SevenNet-l3i5 (machine-learned potential) run on tetragonal FeIrCdPb in P4mm, #99 finished: GH = 17.26 GPa, Hill-averaged Young's modulus = 49.54 GPa, single-crystal elastic constant C11 = 140.9 GPa, single-crystal elastic constant C12 = 126.3 GPa, single-crystal elastic constant C13 = 118.7 GPa, single-crystal elastic constant C33 = 136.3 GPa